At the DD-r²SCANH with spin-orbit coupling level, Li2GeO3 (Cmc21, #36) shows a smallest vertical gap relative to the band gap Eg, both from DD-r2SCANH of 0.03 eV.
At the DD-r²SCANH with spin-orbit coupling level, MgZrN2 (I41/amd) shows a smallest vertical gap relative to the band gap Eg, both from DD-r2SCANH of 0.00 eV.